We ran r2SCAN+rVV10 with HSE06 band edges on Fm-3m PbF2(111) on I222 Ag2BaSnS4(100) and found that its ΔEv (PbF2 relative to Ag2BaSnS4) is -2.83 eV and its ΔEc (PbF2 relative to Ag2BaSnS4) is 1.28 eV.